Computed values

SnSi₅ [P2/c] was studied in DFT-r2SCAN, where its crystallographic density Dx equals 3.225 g cm⁻³, its average nearest-neighbor distance equals 2.399 Å, its a equals 5.627 Å, its lattice parameter b equals 5.628 Å, its lattice parameter c equals 8.880 Å and its ∠(a, c) of the conventional cell equals 108.4 deg. CaLu₂ZrO₆ [R3] was studied in DFT-HSE06, where its crystallographic density Dx equals 6.977 g cm⁻³, its average nearest-neighbor distance equals 2.147 Å, its a equals 5.645 Å, its lattice parameter c equals 14.93 Å and its average nearest-neighbor distance at the 6-coordinate Lu site equals 2.249 Å. Within DFT-HSE06, Na₂PbSiSe₄ [I4̄2m] is found to have a crystallographic density Dx of 3.988 g cm⁻³, an average nearest-neighbor distance of 2.512 Å, an a of 6.274 Å, a lattice parameter c of 12.63 Å and an average nearest-neighbor distance at the 4-coordinate Pb site of 2.993 Å. ordered Sr₀.₅Ca₀.₅Co₂As₂ [I422] was studied in DFT-r2SCAN, where its crystallographic density Dx equals 6.683 g cm⁻³, its average nearest-neighbor distance equals 2.355 Å, its a equals 7.605 Å, its lattice parameter c equals 5.699 Å and its average nearest-neighbor distance at the 3-coordinate As site equals 2.248 Å.